According to r²SCAN, CuIn3As2Se2 [P-4m2] has a C44 of 33.95 GPa, a Voigt-Reuss-Hill Poisson ratio ν_VRH of 0.309, a polycrystalline P-wave velocity of 4.038 km/s, a transverse acoustic velocity vT in polycrystalline form of 2.123 km/s and an elastic-constant Debye temperature TD of 236.9 K.

According to LDA, tetragonal AgCdS4Sb [I-4] (remark: doubtful: it relaxed to a cell whose proportions differ from the given one's by over 8%) has a C44 of 23.32 GPa, a Voigt-Reuss-Hill Poisson ratio ν_VRH of 0.332, a polycrystalline P-wave velocity of 3.200 km/s, a transverse acoustic velocity vT in polycrystalline form of 1.605 km/s and an elastic-constant Debye temperature TD of 187.5 K.

At the PET-OMAD-S (machine-learned potential) level, B5P2AsSb2 [R3m] (R3m order with 12% unlike pairs) shows a C44 of 81.66 GPa, a highest zone-center phonon frequency of the computed cell of 766.3 cm⁻¹, an E − E(R3m order, 25% unlike pairs) of 1.574 meV per atom, a Voigt-Reuss-Hill Poisson ratio ν_VRH of 0.211, an empirical Vickers hardness estimate of 13.96 GPa and a polycrystalline P-wave velocity of 7.092 km/s.

According to PET-OMat-S (machine-learned potential), tetragonal AgCo3Cu3 [I4mm] has a C44 of 73.87 GPa, a Voigt-Reuss-Hill Poisson ratio ν_VRH of 0.338, a polycrystalline P-wave velocity of 4.894 km/s, a transverse acoustic velocity vT in polycrystalline form of 2.422 km/s and an elastic-constant Debye temperature TD of 350.9 K.

At the PET-OMat-S (machine-learned potential) level, tetragonal CdPb4Se5 [I4/mmm] shows a C44 of 12.04 GPa, a Voigt-Reuss-Hill Poisson ratio ν_VRH of 0.277, a polycrystalline P-wave velocity of 3.033 km/s, a transverse acoustic velocity vT in polycrystalline form of 1.685 km/s and an elastic-constant Debye temperature TD of 182.1 K.

According to GGA-PBEsol, tetragonal Hf8PdRu3 [P4/mmm] has a C44 of 79.73 GPa, a Voigt-Reuss-Hill Poisson ratio ν_VRH of 0.299, a polycrystalline P-wave velocity of 4.280 km/s, a transverse acoustic velocity vT in polycrystalline form of 2.293 km/s and an elastic-constant Debye temperature TD of 290.0 K.

At the r²SCAN level, rhombohedral CsF6U [R-3] (remark: doubtful) shows a C44 of 2.74 GPa, a Voigt-Reuss-Hill Poisson ratio ν_VRH of 0.308, a polycrystalline P-wave velocity of 2.208 km/s, a transverse acoustic velocity vT in polycrystalline form of 1.164 km/s and an elastic-constant Debye temperature TD of 145.4 K.

According to SevenNet-0 (machine-learned potential), rhombohedral Li5NaSe6 [R32] has a C44 of 1.28 GPa and a Voigt-Reuss-Hill Poisson ratio ν_VRH of 0.383.

According to PET-OMat-S (machine-learned potential), tetragonal MnTa4 [I4/m] has a C44 of 57.08 GPa, a Voigt-Reuss-Hill Poisson ratio ν_VRH of 0.367, a polycrystalline P-wave velocity of 4.230 km/s, a transverse acoustic velocity vT in polycrystalline form of 1.938 km/s and an elastic-constant Debye temperature TD of 253.8 K.

According to PET-MAD-S 1.6 (machine-learned potential), SrPd2Si2 [P4/nmm] has a C44 of 47.73 GPa, a Voigt-Reuss-Hill Poisson ratio ν_VRH of 0.330, a polycrystalline P-wave velocity of 4.825 km/s, a transverse acoustic velocity vT in polycrystalline form of 2.428 km/s and an elastic-constant Debye temperature TD of 306.2 K.

At the SevenNet-l3i5 (machine-learned potential) level, Na2Cd2GeSn [P-6m2] shows a C44 of 10.57 GPa, a Voigt-Reuss-Hill Poisson ratio ν_VRH of 0.316, a polycrystalline P-wave velocity of 3.108 km/s, a transverse acoustic velocity vT in polycrystalline form of 1.611 km/s and an elastic-constant Debye temperature TD of 185.3 K.

At the LDA level, hexagonal CuNaSe [P63/mmc] shows a C44 of 16.28 GPa, a Voigt-Reuss-Hill Poisson ratio ν_VRH of 0.278, a polycrystalline P-wave velocity of 4.122 km/s, a transverse acoustic velocity vT in polycrystalline form of 2.287 km/s and an elastic-constant Debye temperature TD of 284.7 K.

According to SevenNet-0+D3(BJ) (machine-learned potential), tetragonal Br2Ca3ClP [P4/mmm] has a C44 of 13.95 GPa, a Voigt-Reuss-Hill Poisson ratio ν_VRH of 0.294, a polycrystalline P-wave velocity of 5.050 km/s, a transverse acoustic velocity vT in polycrystalline form of 2.727 km/s and an elastic-constant Debye temperature TD of 299.8 K.

At the GGA-PBEsol level, cubic FK3S [Pm-3m] shows a C44 of 10.83 GPa, a Voigt-Reuss-Hill Poisson ratio ν_VRH of 0.253, a polycrystalline P-wave velocity of 4.620 km/s, a transverse acoustic velocity vT in polycrystalline form of 2.655 km/s and an elastic-constant Debye temperature TD of 300.4 K.

At the PET-OMat-S (machine-learned potential) level, tetragonal Ge4MnNi [P4/mmm] shows a C44 of 37.86 GPa, a Voigt-Reuss-Hill Poisson ratio ν_VRH of 0.334, a polycrystalline P-wave velocity of 4.763 km/s, a transverse acoustic velocity vT in polycrystalline form of 2.376 km/s and an elastic-constant Debye temperature TD of 319.4 K.

According to PET-MAD-S 1.6 (machine-learned potential), tetragonal AgMg3Y4 [P4/mmm] has a C44 of 36.27 GPa, a Voigt-Reuss-Hill Poisson ratio ν_VRH of 0.278, a polycrystalline P-wave velocity of 4.284 km/s, a transverse acoustic velocity vT in polycrystalline form of 2.377 km/s and an elastic-constant Debye temperature TD of 263.8 K.

At the SevenNet-0 (machine-learned potential) level, tetragonal Ir3La2MnP4 [P-4m2] shows a C44 of 23.95 GPa, a Voigt-Reuss-Hill Poisson ratio ν_VRH of 0.396, a polycrystalline P-wave velocity of 3.644 km/s, a transverse acoustic velocity vT in polycrystalline form of 1.513 km/s and an elastic-constant Debye temperature TD of 197.2 K.

At the PET-OMat-S (machine-learned potential) level, SrAg3Ga2 [P6/mmm] shows a C44 of 21.27 GPa, a Voigt-Reuss-Hill Poisson ratio ν_VRH of 0.327, a polycrystalline P-wave velocity of 3.525 km/s, a transverse acoustic velocity vT in polycrystalline form of 1.789 km/s and an elastic-constant Debye temperature TD of 215.1 K.

At the MACE-MPA-0 (machine-learned potential) level, tetragonal Fe2NNiPt [P4/mmm] shows a C44 of 75.88 GPa, a Voigt-Reuss-Hill Poisson ratio ν_VRH of 0.294, a polycrystalline P-wave velocity of 4.831 km/s, a transverse acoustic velocity vT in polycrystalline form of 2.610 km/s and an elastic-constant Debye temperature TD of 388.0 K.

According to MACE-MPA-0 (machine-learned potential), tetragonal Mg5Pd4Pt [P4/mmm] (remark: doubtful: it relaxed to a cell whose proportions differ from the given one's by over 8%) has a C44 of 59.16 GPa and a Voigt-Reuss-Hill Poisson ratio ν_VRH of 0.346.

According to rev-vdW-DF2, trigonal GaSSeTl [P3m1] has a C44 of 13.17 GPa and a Voigt-Reuss-Hill Poisson ratio ν_VRH of 0.254.

According to r²SCAN, Cu5Al3 [P3m1] has a C44 of 49.37 GPa, a Voigt-Reuss-Hill Poisson ratio ν_VRH of 0.339, a polycrystalline P-wave velocity of 5.441 km/s, a transverse acoustic velocity vT in polycrystalline form of 2.686 km/s and an elastic-constant Debye temperature TD of 382.3 K.

According to r²SCAN, tetragonal BiGd4N4Sb [P4/mmm] (in the Gd4BiSbO4 lattice) has a C44 of 17.39 GPa and a largest on-site spin moment of 6.842 μB.

At the PET-OMat-S (machine-learned potential) level, tetragonal Mn8Sn [I4/mmm] shows a C44 of 122.5 GPa, a Voigt-Reuss-Hill Poisson ratio ν_VRH of 0.326, a polycrystalline P-wave velocity of 5.903 km/s, a transverse acoustic velocity vT in polycrystalline form of 3.002 km/s and an elastic-constant Debye temperature TD of 438.8 K.